DFT results

1. monoclinic hafnium dioxide (P21/c), Mg-N pair (Mg_Hf–N_O), charge +2, spin 1/2, on the O site with 3 Hf at a mean 2.08 Å, about C1 symmetry, nucleus: Hf with 6 O at 2.00 to 2.26 Å and 1 N at 2.61 Å, 2.61 Å from the atom with the most spin: r²SCAN on HSE06 geometries (remark: the isotropic part lacks core polarization) ¹⁷⁷Hf Fermi contact hyperfine interaction -12.6 MHz, b(¹⁷⁷Hf) in A∥ = a + 2b 2.55 MHz